{"compound": "gaseous CuI", "system": "name: copper monoiodide", "method": "ωB97X-D3(BJ)", "R_Cu–I [Å]": 2.367}
{"compound": "an intermediate of the gas-phase ligand exchange CuI + BH3 → CuH + BH2I", "system": "singlet, with both the old and the new bonds, off the path", "method": "ωB97X-D3(BJ)", "r_Cu–I (bond cleaved in the reaction) [Å]": 2.43, "Mayer bond order of the reaction's scissile Cu–I bond": 0.74, "r_B–H (bond cleaved in the reaction) [Å]": 1.30, "Mayer bond order of the reaction's scissile B–H bond": 0.62, "copper–hydrogen distance for the bond that the reaction forms [Å]": 1.67, "Cu-H Mayer bond order (bond formed by the reaction)": 0.36}